Task: estimate the HSE06 on r2SCAN+rVV10 geometries result for a freestanding ZrO₂ membrane with (110) faces and 6 cation layers, derived from the tetragonal P42/nmc polymorph (indexed on a 3.6 × 3.6 × 5.2 Å cell, at -3% biaxial strain, bare) (remark: this method missed its lab check; it may have no barrier to the lower form; only metastable; the k-mesh can miss a band edge).
Answer: depth of the bulk valence band maximum below the average of the two surface vacuum levels 9.03 eV